First-principles data

According to DFT (r2SCAN), brittle cleavage along a (111) sheet of Sc solutes occupying Co lattice sites in cubic CoSi2 (cobalt silicide) in Fm-3m (fluorite-type structure, 2.05 Sc per nm² or 1 per 4 primitive cells of the plane, neutral cell, cut between atomic planes 1.53 Å apart, with Si outermost on both sides, with Sc in the crystal before cleaving) has a net Bader charge of scandium of 1.34 e, a shortest scandium-silicon distance of 2.596 Å and an expansion perpendicular to the sheet of 0.13 Å.

According to DFT (r2SCAN), an extra Sc atom in organosilicate glass (SiCOH) with one methyl group to three Si (charge +1, mean over cells) (remark: the glass is a bond-switching model) has a Q_Bader(Sc) at the initial minimum of the migration path of 2.05 e, a M_tot (initial state of migration) of 0.0 μB, a shortest interatomic distance to Sc in the initial state of migration of 1.88 Å and a host strain energy at the start of the migration path of 8.90 eV.

At the r2SCAN+rVV10 level, one scandium atom on an unsupported 1T-phase HfS2 monolayer with one sulfur vacancy on the upper side (where it lands from below) shows a QB(Sc) of 1.52 e, a distance of closest approach between Sc and S atoms of 2.40 Å and a distance of closest approach between Sc and Hf atoms of 3.17 Å.

According to DFT (r2SCAN), a scandium atom occupying an aluminum lattice site (ScAl) in trigonal Ni2Al3 intermetallic in P-3m1 (the lowest of the inequivalent sites) has a net Bader charge of scandium of 1.49 e, a Sc magnetic moment of 0 μB, a defect relaxation volume of 7.9 Å³, a shortest scandium-nickel distance of 2.49 Å and a shortest scandium-aluminum distance of 2.93 Å.

At the DFT (r2SCAN) level, a scandium atom occupying a titanium lattice site (ScTi) in hexagonal Ti2AlN (titanium aluminum nitride) in P6_3/mmc shows a net Bader charge of scandium of 1.50 e, a Sc magnetic moment of 0 μB, a defect relaxation volume of 5.5 Å³ and a shortest scandium-nitrogen distance of 2.15 Å.

At the DFT (r2SCAN) level, a scandium atom occupying a silicon lattice site (ScSi) in orthorhombic NiSi (nickel silicide) in Pnma shows a net Bader charge of scandium of 1.54 e, a Sc magnetic moment of 0 μB, a defect relaxation volume of 7.4 Å³, a shortest scandium-nickel distance of 2.42 Å and a shortest scandium-silicon distance of 2.78 Å.